First-principles data

formula; space group; system; method; remark; result
Cs4Pt2S2TeSe; Cm; at 2 GPa; r2SCAN meta-GGA; without LO-TO splitting; highest zone-center phonon 316 cm-1
Au3Zr2Mg; #123; -; vdW-DF-cx; -; formation energy -0.57 eV/atom